First-principles data

* cerussite (lead(II) carbonate) in Pnma, No. 62: r2SCAN+rVV10 shear modulus μ 24 GPa, elastic modulus (E) 65 GPa
* NaSrBi in F-43m, No. 216: r2SCAN+rVV10 ρ_calc 4.62 g/cm3, signed distance to the hull of all other phases (positive above) 71 meV per atom, cohesive energy per atom 2.72 eV atom⁻¹
* MgNiO3 in C2/m, No. 12: r2SCAN+U ρ_calc 4.53 g/cm3, signed distance to the hull of all other phases (positive above) 152 meV per atom
* K2OsNbO6 in P6_3mc, No. 186: DFT (r2SCAN) formation enthalpy -2.06 eV atom⁻¹
* Lu2ScTe3 in R-3, No. 148: DFT (r2SCAN) shear modulus μ 32.4 GPa, elastic modulus (E) 83 GPa
* high-temperature clinoenstatite (magnesium metasilicate): DFT (PBE) shear modulus μ 66.4 GPa, elastic modulus (E) 160 GPa; vs experimental value: MgSiO3 (enstatite, orthorhombic pyroxene): shear modulus 75.7 GPa (298 K, isotropic average); MgSiO3 (phase not stated): Young's modulus 90 GPa (ceramic)
* scheelite-type SrZnF4: HSEsol computed minimum direct band gap 7.54 eV, ρ_calc 4.50 g/cm3, signed distance to the hull of all other phases (positive above) 14 meV per atom
* Ag2CdGeS4 in I-42m, No. 121: DFT (r2SCAN) formation enthalpy -0.43 eV atom⁻¹
* LaPdGe3 in I4mm, No. 107: DFT (r2SCAN) ρ_calc 7.58 g/cm3, signed distance to the hull of all other phases (positive above) 2 meV per atom, cohesive energy per atom 4.64 eV atom⁻¹, electronic density of states at the Fermi level N(EF) 0.23 per eV per atom
* potassium beryllium phosphate in Pna2_1, No. 33: r2SCAN0 formation enthalpy -2.76 eV atom⁻¹
* C5H8N2BrCl in Cmcm, No. 63: r2SCAN+D4 magnetic moment 0.00 Bohr magnetons per atom
* LaPdGa6 in P4/mmm, No. 123: DFT (r2SCAN) shear modulus μ 30 GPa, elastic modulus (E) 80 GPa
* RbPrO2 in Cmcm, No. 63: hybrid DFT (HSE06) (remark: 4f levels left out) computed minimum direct band gap 4.15 eV
* YZrCu2In in P42/mnm: DFT (r2SCAN) magnetic moment 0.00 Bohr magnetons per atom
* Na4FeO2F3 in C2/m, No. 12: r2SCAN+U formation enthalpy -2.45 eV atom⁻¹
* distrontium germanide in P4_2/mnm, No. 136: DFT (PBE) magnetic moment 0.00 Bohr magnetons per atom
* Au3NbTe4 in P-3m1, No. 164: r2SCAN+rVV10 (remark: the magnetic order is undecided) maximum atomic magnetic moment μ_max 0.35 Bohr magnetons, magnetization 0.00 T, modulus of the electron spin polarization P(EF) 0.0 %, E(lowest non-FM order) − E(FM) -2 meV per magnetic atom
* Ge4H9Br7 in P1: r2SCAN+D4 formation enthalpy -0.27 eV atom⁻¹
* K2MoTe4 in I-42m: DFT (PBE) magnetic moment 0.00 Bohr magnetons per atom
* ordered Rb0.2Na0.2Li0.6Br in P2_1, No. 4: DFT (PBE) volume 31.8 Å3/atom
* Cs2SbAs2 in Fmmm: DFT (r2SCAN) computed band gap Eg 0.53 eV
* NaRuB2O6 in P2_1, No. 4: DFT (r2SCAN) ρ_calc 3.48 g/cm3, cohesive energy per atom 5.65 eV atom⁻¹
* AgSnF8 in C2/m, No. 12: DFT (r2SCAN) volume 13.7 Å3/atom
* SrBeS2 in I-42d, No. 122: DFT (PBE) magnetic moment 0.00 Bohr magnetons per atom
* Ce2EuO4 in Fd-3m: DFT (r2SCAN) shear modulus μ 35 GPa, elastic modulus (E) 94 GPa
* RbCr2RuO8 in C2/m: DFT (r2SCAN) formation enthalpy -1.78 eV atom⁻¹
* mercury titanate in R-3, No. 148: DFT (r2SCAN) volume 12.4 Å3/atom
* iron diantimonide in Pnnm, No. 58, spin-paired calculation: r2SCAN+rVV10 ρ_calc 8.46 g/cm3, cohesive energy per atom 3.40 eV atom⁻¹; vs experimental value: FeSb2 (marcasite, Pnnm): density 8.27 g/cm³ (from X-ray cell)
* Y3RhTe4 in Cc, No. 9: r2SCAN+rVV10 ρ_calc 6.92 g/cm3, signed distance to the hull of all other phases (positive above) 40 meV per atom, cohesive energy per atom 5.09 eV atom⁻¹
* CmAsTe in I4/mmm: r2SCAN+rVV10 formation enthalpy -1.24 eV atom⁻¹
* ordered Bi2Te1.5Se1.5 in Pmn2_1, No. 31: hybrid DFT (HSE06) computed band gap Eg 1.02 eV
* Y4AsP2 in P4/mmm, No. 123: DFT (PBE) magnetic moment 0.00 Bohr magnetons per atom